Simulation summary

Within RPBE, a rhodium vacancy on the (100) face of fcc rhodium (in a larger supercell of 175 lattice sites, no surface reconstruction) (remark: the same calculation in r2SCAN missed its lab check on pure metals' adatoms) is found to have a migration barrier of 0.91 eV.

Within ωB97M-V/SMD//B3LYP-D4, the aqueous cleavage of the Ge-H bond of GeH(GeH3)2-H (a cluster model of germanium) by HF2⁻ with NH4⁺ (direct mechanism with no adduct intermediate, 3 additional explicit waters, preformed etchant complex at 1 mol/L) (remark: this method missed its lab check) is found to have an electronic energy of the reactant complex relative to the separated reactants of -32.2 kJ/mol, an electronic energy of the transition state relative to the separated reactants (2 Ge-F bonds form, Ge-H breaks and H transfer) of 82.7 kJ/mol and an electronic energy of the product complex relative to the separated reactants of -16.3 kJ/mol.

gaseous S(OH)(OiPr) (name: hydroxo(isopropoxo)sulfur) was studied in binary-encounter-Bethe (BEB) theory on Hartree-Fock orbitals with an ωB97M-V threshold (remark: not checked against measurements), where its total electron-impact ionization cross section at 10 eV equals 0.232 Å², its total electron-impact ionization cross section at 12 eV equals 0.606 Å², its total electron-impact ionization cross section at 15 eV equals 1.52 Å², its total electron-impact ionization cross section at 20 eV equals 4.23 Å², its total electron-impact ionization cross section at 30 eV equals 8.73 Å² and its total electron-impact ionization cross section at 50 eV equals 12.8 Å².

Within B3LYP-D4/C-PCM, the second intermediate in the aqueous oxidation of the Si-Ge bond of SiH(OH)2-GeH3 (a cluster model of SiGe) by H2O2 (3 further explicit waters, etchant at 1 mol/L, multistep oxidation; at this point: adduct) is found to have a Si-Ge distance (bond to the leaving group) of 2.401 Å.

SrHg [Pm-3m] was studied in r2SCAN + Boltzmann transport with electron-phonon scattering (remark: this method missed its lab check), where its phonon-limited resistivity at 295 K equals 17.4 μΩ cm and its electron mean free path at 295 K, as ρλ over the phonon-limited resistivity equals 7.82 nm.

the gas-phase dissociation In(NEtMe)2 → In(NEtMe) + NEtMe was studied in B2GP-PLYP-D3(BJ)//ωB97X-D3(BJ) (remark: not checked against measurements), where its bond dissociation energy at 0 K equals 0.61 eV.

Within r2SCAN meta-GGA, an In atom (bonded to 5 O; 3.41 Å from the defect) at interstitial H (charge +1; as a hydroxyl; nearest metals In at 2.6 Å, In at 2.6 Å, In at 2.8 Å, Ga at 3.3 Å and In at 3.3 Å) in non-crystalline InGaZnO4 (remark: not checked against measurements; a learned potential made the glass; without the cell's charged background, about 0.2 eV higher per unit of positive charge; with the core hole its sign may differ) is found to have an initial-state In 1s binding-energy shift (relative to its element's mean in the defect-free film) of 0.20 eV and an initial-state In 1s binding-energy shift (relative to the same atom without the defect) of 0.10 eV.

Within rev-vdW-DF2//r2SCAN+rVV10, atomic F adsorbed on AlN(10-10), with one NH2 on each top Al and one H on each top N (coverage 1.08 per nm²) (remark: not checked against measurements) is found to have an adsorption energy (negative if bound) of -2.78 eV and an adsorption energy (against half a free F2 molecule) of -1.60 eV.

Within r2SCAN+rVV10, Br2 adsorbed on fluorinated monoclinic HfO2(-111), with 18.3 F per nm² (coverage 0.76 per nm², intact) (remark: the surface is metastable, as it has a lower form) is found to have a deformation energy of the surface of 0.09 eV, a deformation energy of the adsorbate of 0.00 eV, an interaction energy of the deformed adsorbate and surface of -0.54 eV, a nonlocal dispersion term of the adsorption energy of -0.26 eV, a zero-point energy change on adsorption of 0.01 eV and a highest harmonic wavenumber of the adsorbate of 320 cm-1.

gas-phase dissociative ionisation to a cation made up of loosely bound fragments (GeH2(AsH3) + e⁻ → GeH2⁺ + AsH3 + 2e⁻) was studied in CCSD(T)//ωB97X-D3(BJ) (remark: not checked against measurements), where its thermochemical threshold energy at 0 K equals 9.52 eV.

Within ωB97M-V/SMD//B3LYP-D4, the first intermediate in the aqueous cleavage of the Si-N bond of Si(NH2)2(OH)-NHSiH3 (a cluster model of silicon nitride) by H2O2 (keeping its O-O bond) (3 further explicit waters, etchant at 1 mol/L, associative path; at this point: adduct) is found to have a Si-N Wiberg bond order (bond to the leaving group) of 0.76, an intrinsic atomic orbital charge on the central Si of 1.75 e and an intrinsic atomic orbital charge on the leaving N of -1.18 e.

The densely packed step exposing a triangular microfacet (step B) on the (111) facet of CoSi2 (fluorite-type, no reconstruction, one-trilayer-high step from the (331) vicinal surface, 7.6 Å wide terraces with full Si-Co-Si termination, edge termination ranked third in stability by PBEsol at the midpoint of the chemical potential range, minimum coordination number 4 (on Co), Si-deficient by 1 atom per period with respect to the crystal and its terraces) was studied in LDA on rescaled PBEsol geometries (remark: such dipoles came out smaller than the few measured ones), where its step dipole moment per period (positive if it lowers the work function) equals 0.331 D.

Aluminum-site silicon in YAl3N4 [Cm] (atomically ordered alloy, substitution at the 2a Wyckoff site, 4 neighbouring N atoms, average site–N distance 1.96 Å, atoms exchanged with the pure elements) was studied in HSE06 hybrid DFT (remark: not checked against measurements), where its formation energy with Fermi level in mid gap equals 0.25 eV, its most stable charge with Fermi level in mid gap equals 1 e, its formation energy with Fermi level at valence band top (charge +1) equals -1.62 eV and its formation energy with Fermi level at valence band top (charge -1) equals 5.60 eV.

HgCd2 [I4/mmm] (r2SCAN-relaxed structure) was studied in HSE06 hybrid DFT, where its ballistic conductance per area (across the (001) plane) equals 0.662 ×10¹⁵ S/m², its ballistic conductance per area (across the (100) plane) equals 0.679 ×10¹⁵ S/m², its ballistic conductance per area (across the (110) plane) equals 0.691 ×10¹⁵ S/m², its ballistic conductance per area (across the (101) plane) equals 0.700 ×10¹⁵ S/m² and its ballistic conductance per area (across the (111) plane) equals 0.706 ×10¹⁵ S/m².

Within HSE06 hybrid DFT, polar orthorhombic (Pca21) ZrO2 with Sc on 6.25% of the cation sites and Mo on 3.12% of the cation sites (stress-free, one quasi-random Zr29Sc2MoO64 cell, single domain, axis 1 the long one and 3 along the polarization as counted from fluorite) (remark: not checked against measurements) is found to have an elastic constant C11 of 285 GPa, an elastic constant C22 of 376 GPa, an elastic constant C33 of 377 GPa, an elastic constant C23 of 118 GPa, an elastic constant C13 of 75 GPa and an elastic constant C12 of 104 GPa.

One triplet O2 molecule in organosilicate glass (SiCOH) with one methyl group to three Si (modelled as Si30C10O55H30) (at one cell's lowest site, centred 2.93 Å from the nearest atom of the undisturbed glass, closest contact O to H 2.85 Å) was studied in r2SCAN on r2SCAN+rVV10 geometries (remark: not checked against measurements; the glass is a bond-switching model; the search can miss sites where the gas takes an electron or reacts), where its solution energy (from the free gas, negative if bound) equals -0.09 eV.